Computed values

| Crystal | Symmetry | Case | Functional | Electronic DOS in a window of about ±0.2 eV centered on the Fermi energy [states/eV per atom] |
|---|---|---|---|---|
| SrAlPt$_2$Ga$_4$ | Amm2, no. 38 | on the lattice of SrMgPt2Ga4 | WC | 0.382 |